Computed values

Formula, Case, Functional, Remark, Hf-177 isotropic HFCC [MHz], ¹⁷⁷Hf anisotropic hyperfine parameter b (A∥ = a + 2b) [MHz]
monoclinic HfO2, "S dopant on an O site next to a Zr dopant on a Hf site (S(O)–Zr(Hf)), charge -1, spin 1/2, on the O site with 3 Hf at a mean 2.08 Å, about C1 symmetry, nucleus: Hf with 7 O at 2.05 to 2.27 Å, 3.16 Å from the atom with the most spin", DFT-HSE06, hardly checked against measurements for such a metal; the isotropic part lacks core polarization, -14.5, 3.48